First-principles data

[HSE06 on r²SCAN geometries] amorphous form of InGaZnO₄, In atom (bonded to 6 O; 3.55 Å from the defect) at an O vacancy (charge 0; the missing O was bonded to 3 In and 1 Ga; nearest metals In at 1.8 Å, In at 2.0 Å, In at 2.2 Å, Ga at 2.4 Å and Ga at 3.3 Å) (remark: such values missed their lab check, which had only other elements; a learned potential made the glass): ¹¹⁵In NQCC (C_Q) = 230 MHz